Calculated properties

Calculations on the (100) facet of AuAl [P21/m] (19.1 Å thick) with PBE yield a ⟨dNN⟩ of 2.609 angstrom, an extent of the slab's atomic coordinates along the surface normal of 17.68 angstrom and a minimum atomic pair distance r_min of 2.583 angstrom.